{"compound": "YPbPSe", "space_group": "P4/mmm", "method": "r²SCAN", "remark": "doubtful: it includes the strain energy of another functional's geometry", "energy of formation [eV/atom]": -1.18}
{"compound": "lithium hydrosulfide", "space_group": "Ama2", "observed": "LiHS (phase not stated): formation enthalpy -254.4 kJ/mol", "method": "PBEsol+D3(BJ)", "remark": "doubtful: it includes the strain energy of another functional's geometry", "energy of formation [eV/atom]": -0.85}